Computed values

With DFT-r2SCAN, we obtain for orthorhombic Sc4Se3Sn [Cmmm, no. 65] a formation energy of -1.54 eV per atom.
With SevenNet-0+D3(BJ) (machine-learned potential), we obtain for trigonal La2O9ScY3 [P3m1, no. 156] a formation energy of -3.53 eV per atom.
Calculations on rhombohedral AlLa4Zn2 [R-3m, no. 166] with DFT-PBEsol yield a formation energy of -0.19 eV per atom.
Calculations on tetragonal IrRh4 [I4/m, no. 87] with optB88-vdW (remark: doubtful: it includes the strain energy of another functional's geometry) yield a formation energy of -0.01 eV per atom.
Calculations on MgHg3STe3 [Amm2] with vdW-DF-cx yield a formation energy of -0.35 eV per atom.
With BEEF-vdW, we obtain for orthorhombic Au2GaMg2 [Immm, no. 71] a formation energy of -0.37 eV per atom.
Calculations on trigonal Ca2SrTe3 [P-3m1, no. 164] with PET-OMat-S (machine-learned potential) yield a formation energy of -1.68 eV per atom.
Calculations on orthorhombic Co3IrNi2Ta2 [Cmmm, no. 65] with DFT-HSE06 yield a formation energy of -0.26 eV per atom.
With r²SCAN+rVV10, we obtain for cubic TaZn2 [Fd-3m, no. 227] a formation energy of -0.16 eV per atom.
Calculations on tetragonal CdGeNa2S4 [I-42m, no. 121] with AM05 yield a formation energy of -0.70 eV per atom.
With r²SCAN+D4, we obtain for AgSe2O5 [C2/c] (remark: doubtful: it includes the strain energy of another functional's geometry) a formation energy of -0.69 eV per atom.
Calculations on tetragonal CoPTa4 [P4/mcc, no. 124] with PET-OMat-S (machine-learned potential) yield a formation energy of -0.48 eV per atom.
Calculations on tetragonal AuLiMn [I4mm, no. 107] with DFT (LDA) (remark: doubtful: it includes the strain energy of another functional's geometry) yield a formation energy of 0.07 eV per atom.
Calculations on monoclinic BaH6Te [C2, no. 5] with RPA@r²SCAN (remark: doubtful: it includes the strain energy of another functional's geometry) yield a formation energy of 0.22 eV per atom.
Calculations on tetragonal Co2Ge2Nb [I4/mmm, no. 139] with PET-OMat-S (machine-learned potential) yield a formation energy of -0.16 eV per atom.
Calculations on rhombohedral Al2CN2Ti5 [R-3m, no. 166] with DFT-PBEsol yield a formation energy of -1.21 eV per atom.
Calculations on NbTiSe4 [Cmmm] with DFT-HSE06 (remark: doubtful: it includes the strain energy of another functional's geometry) yield a formation energy of -0.91 eV per atom.
With optPBE-vdW, we obtain for CaFe7O12 [Im-3] (remark: not the ground state) a formation energy of -1.60 eV per atom.
With SCAN, we obtain for CuAlS2 [P42/m] (remark: doubtful: it includes the strain energy of another functional's geometry) a formation energy of -0.84 eV per atom.
With DFT-HSE06, we obtain for rhombohedral In2NiO6Sn [R3, no. 146] a formation energy of -1.58 eV per atom.
Calculations on tetragonal AsBi2Ga5Sb2 [I-4m2, no. 119] with DFT-PBEsol yield a formation energy of -0.06 eV per atom.
Calculations on orthorhombic BeS3TeZn3 [Amm2, no. 38] with DFT-r2SCAN yield a formation energy of -0.86 eV per atom.
Calculations on hexagonal Al2C2Mo [P-6m2, no. 187] with BEEF-vdW yield a formation energy of 0.16 eV per atom.
Calculations on tetragonal Pt5SbSn [P4/mmm, no. 123] with DFT-HSE06 (remark: doubtful: it includes the strain energy of another functional's geometry) yield a formation energy of -0.50 eV per atom.